First-principles data

Compound, System, Functional, Remark, Result
amorphous SiO2 with 4.1 OH per nm², "reaction [C4H11O2Si]* + Mo(CO)6 → [C4H11O2Si]Mo(CO)5* + CO at a full inhibitor layer of butyltrihydroxysilane (bound by Si(nBu)(OH)3 + H* → SiC4H11O2* + H2O; 2.8 per nm²), 1.45 nm² cell, gas at 10 Pa", transition-state theory on ωB97M-V//r2SCAN+rVV10, not checked against measurements; an unconfirmed saddle; one patch of a glass that a learned potential made; the separated products may be too high; the slab has a lower form; with estimated vibrations, "log10 of the net rate per site in s⁻¹, ignoring competing reactions (150 °C) -8.7; log10 of the net rate per site in s⁻¹, ignoring competing reactions (250 °C) -7.0; log10 of the net rate per site in s⁻¹, ignoring competing reactions (350 °C) -5.9"
bare (110)-oriented tungsten surface, "F atom (in F5Mo; bonded to Mo) of the adsorbed product of the step MoF6 → MoF5* + F*, coverage = 0.88/nm2", RPBE ΔSCF on r2SCAN+rVV10 geometries, not checked against measurements; the product may have lower forms, "core-level F 1s binding-energy shift (relative to F bonded to Mo in gaseous MoF6, after adding the adsorbate-free surface's work function) -5.55 eV"